First-principles data

1. a perfect crystal of bcc Mo, pulled normal to (111) at 0 K with the lateral lattice held and no shear, in its smallest cell, which allows no slip: r2SCAN meta-GGA mean lateral stress (at the highest normal stress, tension positive) 30.7 GPa
2. fcc Cu bicrystal with substitutional Sb at its Σ5 (210)[001] symmetric tilt boundary, 1 Sb per 0.14 nm² of GB, tension ⊥ GB, 0 K, fixed lateral cell, 30-site bicrystal, min. lateral size 3.6 Å, GB–GB distance 12 Å: r2SCAN meta-GGA mean lateral stress (at the highest normal stress, tension positive) 8.9 GPa, shear stress on the boundary plane (at the highest normal stress) 0.0 GPa